DFT results

GGA-PBEsol predicts that the (100) surface plane of ZrNbNi6 [Pmm2, no. 25] (no spin) has an E_surf of 2.3 J/m^2.
r²SCAN+rVV10 predicts that the (112) surface plane of Rh2PdGa4 [P4/mmm, no. 123] has an E_surf of 1.3 J/m^2.
LDA predicts that the (001) surface plane of WReAl2Ge2 [P4mm, no. 99] has an E_surf of 2.0 J/m^2.
r²SCAN predicts that the (111) surface plane of Cu3PSe4 (copper selenophosphate) [I-42m, no. 121] (remark: may be polar) has an E_surf of 0.4 J/m^2.